Simulation summary

Ta3Mo (No. 123) | MACE-MPA-0 (machine-learned potential) | mixing energy relative to Mo and Ta in the Im-3m structure -68.29 meV/atom
TaMo (Pm-3m) | r²SCAN+rVV10 (remark: doubtful: it includes the strain energy of another functional's geometry) | mixing energy relative to Mo and Ta in the Im-3m structure -197.9 meV/atom